Within PBEsol, half-Heusler ErNiSb in F-43m is found to have a mean density of states in a window of roughly ±0.2 eV centred on EF of 2.609 states/eV per atom, a mean Fermi velocity ⟨vF⟩ of 0.533 10⁵ m/s, a spin polarization around the Fermi energy of -92.55 % and a largest atomic spin magnetic moment of 2.658 Bohr magnetons.

Ag2Sb2Se5S in Cm was studied in r2SCAN, where its formation energy per atom equals -0.15 eV/atom.

Ag2SiSeTe2 in Cmc21 was studied in LDA (remark: doubtful: the gap is so narrow that the bands may be inverted), where its hole conductivity effective mass (directional harmonic mean) equals 0.549 m_0.

TiFe2Co5(100) surface in I4/mmm (5.8 Å thick layer) was studied in PBEsol (remark: doubtful), where its surface energy γ equals 2.65 J/m².